Computed values

At the r²SCAN level, boron incorporated on the silicon sublattice in zircon-type HfSiO4 (ground-state structure at each charge state q) (remark: not checked against measurements) shows a relaxation volume (charge state -1, electron reservoir at the VBM) of -6.3 Å^3, a relaxation volume at charge -1, Fermi level at the bottom of the conduction band of -10.2 Å^3, a rate of change of the formation energy with equibiaxial tensile strain in (001), charge -1, Fermi level at the top of the valence band of 84 meV/% and a ∂E_form/∂ε for [100] uniaxial loading with free lateral relaxation, tensile strain positive, charge -1, Fermi energy at the VBM of 40 meV/%.

At the RPBE//r2SCAN+rVV10 level, the reaction Cu* + HCOOH(g) → Cu(HCOO)* + 0.5 H2(g) at the added Cu atom (originally bonded to 3 Cu) on Cu(111) with an adatom (1.37 nm² supercell) (remark: not checked against measurements) shows a reaction energy ΔE for taking up the ligand of -0.33 eV.

At the HSE06 on r2SCAN+rVV10 geometries level, N substituting for O at the 180° domain wall on (010) in ferroelectric orthorhombic (Pca2_1) HfO2 (with the tetragonal pattern reversed and the polar layers in register, which is locally Pbca, at +1% biaxial strain across the polar axis, charge -1, defect at (0.25, 0.75, 0.25) of the non-polar parent's cell, 3-fold O site, one defect per 53 Å² of wall, wall moving with oxygen crossing the cation plane) (remark: not checked against measurements; uncorrected for its images' field, which can attract the wall) shows an energy barrier for the domain wall to step through the defect in the easier direction of 0.964 eV, an energy barrier for the domain wall to step through the defect in the harder direction of 1.033 eV, a highest overall energy barrier for domain-wall motion past the defect in the easier direction of 1.049 eV and an overall DW propagation barrier across the defect site (harder direction) of 1.091 eV.

According to RPBE//rev-vdW-DF2, the reaction Ru(PhEt)(chd)* → Ru(cyclo[CH2CHCHCHCHCH])(PhEt)* + H* on Ru(0001) precovered with 7.5 NH per nm² (1.59 nm² cell, PhEt: ethylbenzene, chd: 1,3-cyclohexadiene) (remark: the reactant is unbound in this method, so this means little) has an activation energy (E_a) relative to the adsorbed reactant state of 1.41 eV.

According to PBE0-D3(BJ)//ωB97X-D3(BJ), the gas-phase dissociative ionization e⁻ + Mg(NMe2)(OH) → Mg(NMe2) + OH⁺ + 2 e⁻ (remark: not checked against measurements) has a thermochemical reaction threshold ΔE(0 K) of 17.36 eV.

According to ωB97M-V//ωB97X-D3(BJ), the gas-phase ion-pair formation e⁻ + MeCHO → CH2CHO⁺ (rearranged) + H⁻ + e⁻ (parent molecule: acetaldehyde) (remark: not checked against measurements) has a thermochemical reaction threshold ΔE(0 K) of 12.31 eV.

According to r2SCAN-D4/SMD//B3LYP-D4, the reaction of Si(NH2)3–NHCH3 (model compound for SiCN) with HF and the H3O⁺ ion that cleaves the Si–N linkage in water (microsolvated by 3 additional H2O, c(preassociated etchant) = 1 mol/L, associative path) (remark: this method missed its lab check) has a ΔG of the reactant complex vs. separated reactants (25 °C) of -58.6 kJ/mol, a G(TS1) − G(separated reactants) for Si–O formation at 25 °C of -38.0 kJ/mol, a free energy of intermediate 1 (adduct) at 25 °C with respect to the separated reactants of -87.8 kJ/mol, a Gibbs energy ΔG at 25 °C of transition state 2 (3 hydrogen transfers) referenced to infinitely separated reactants of -81.1 kJ/mol, a second-intermediate free energy referenced to the free reactants (adduct, 25 °C) of -106.4 kJ/mol and a G_rel of the 3rd TS (2 H transfers, T = 25 °C, separated reactants as reference) of -106.2 kJ/mol.

At the DD-PBE0 level, a substitutional nitrogen impurity (N_O) in amorphous In-Ga-Zn-O of composition In:Ga:Zn = 3:1:1 (O site originally coordinated by Zn (1.91 Å) and two In (2.02, 2.03 Å), E_F at the CBM, referenced to ½N2 and ½O2) (remark: a learned potential made the glass; not checked against measurements, and a related check on crystals missed; one site in one model) shows a formation energy of the defect in the +1 charge state of 5.45 eV and a formation energy of the defect in the -1 charge state of 3.82 eV.